We ran HISS on a Ba2La4As3N2(101) slab (space group I4/mmm, tetragonal) (4.8 Å thick film) (remark: doubtful: it includes the strain energy of another functional's geometry) and found that its surface energy γ is 0.57 J/m^2.